Simulation summary

Within ωB97M-V//ωB97X-D3(BJ), the gas-phase dissociation LaEt2(OH)⁻ → LaEt(OH) + C2H5⁻ (remark: not checked against measurements) is found to have a 0 K dissociation energy of 3.08 eV.
Within r2SCAN+rVV10, the band of the torsion of OH bonded to Si (the lower in wavenumber of 2 such; one mode per cell) at the reacting site after the step O-SiMe3* + SiH2(NEt2)2 → O-SiH2(NEt2)* + SiMe3(NEt2) (earlier: SiMe3(NMe2) binds at O-H and loses NMe2 as HNMe2) on alpha-cristobalite SiO2 (101) surface carrying 4.9 × 10¹⁴ single silanols/cm² (1.6 nm² cell) (remark: not checked against measurements; the product may have lower forms) is found to have an absolute IR intensity A per cell (E-field perpendicular to the surface) of 0.1 km/mol.
Within r2SCAN+rVV10, the reaction Se-Se + H2S → Se-SH + H-Se of one molecule with one Se-Se bond in amorphous-phase GeSe2 (at one 2.35 Å bond picked as typical, with the attacked Se bonded to 1 Se and 1 Ge, and the leaving Se to 1 Se and 1 Ge at an angle of 94° to the bond) (remark: a learned potential made the glass) is found to have a zero-point shift in the energy of the molecular precursor state at the bond (free gas and empty glass as reference) of 0.04 eV and a ZPVE contribution to the reaction energy ΔE_r (w.r.t. the gas-phase reactant and guest-free glass) of 0.05 eV.
the gas-phase dissociation S(NEtMe)2 → S(NEtMe) + NEtMe was studied in CCSD(T)//ωB97X-D3(BJ) (remark: not checked against measurements), where its BDE(0 K) equals 2.08 eV.
the reaction Al(CH3CH(CH2)CH3)(dmap)* → Al(CH3CH(CH2)CH3)* + dmap* on Al-terminated Ni2Al3(10-11) (dmap: 1-dimethylamino-2-propoxide) was studied in harmonic transition-state theory on RPBE//rev-vdW-DF2 (remark: DFT didn't follow the whole path), where its log10(k_f/s⁻¹) at 200 °C equals 4.5, its log10(k_f/s⁻¹) at 300 °C equals 5.9, its log10(k_f/s⁻¹) at 400 °C equals 6.9 and its base-10 logarithm of the per-site reverse rate constant in s⁻¹ at 300 °C and unit coverages equals 3.5.
Within RPBE//r2SCAN+rVV10, the reaction CoCp(CO)2 → Co(C5H5)(CO)* + CO* (dissociative adsorption) on clean TiN(100) (1.16 nm² cell) (remark: not checked against measurements; its electronic state is in doubt) is found to have an E_ads of the unreacted molecule (negative = bound) of 0.42 eV and a reaction energy relative to the separated reactants of 0.70 eV.
La-for-Hf substitution in the TiN(001)/a-HfO2/TiN(001) stack (2.5 Å from the electrode's outer plane at interface 1, at a site bonded to 1 N + 5 O, 8.6×10¹³ per cm²) was studied in LAK (remark: one site in one model; includes a wider rearrangement of the stack; not checked against measurements), where its defect formation energy at the Fermi energy of the electrode relative to double-hcp lanthanum and hcp hafnium equals -0.32 eV.
A Ga atom (bonded to 4 O; 3.97 Å from the defect) at an O vacancy holding one H (charge -1; as H on metal; the missing O was bonded to 4 In; nearest metals In at 2.0 Å, In at 2.2 Å, In at 2.4 Å, In at 2.6 Å and Ga at 3.4 Å) in non-crystalline In-Ga oxide of metal composition In:Ga = 2:1 was studied in HSE06 on r2SCAN geometries (remark: such values missed their lab check; a learned potential made the glass; it may ionize in a larger cell; metals trap two of the electrons, and in HSE06 such forms are almost never as stable as charge +1; includes a lasting rearrangement of the glass), where its ⁷¹Ga quadrupole coupling constant (C_Q) equals -27.6 MHz.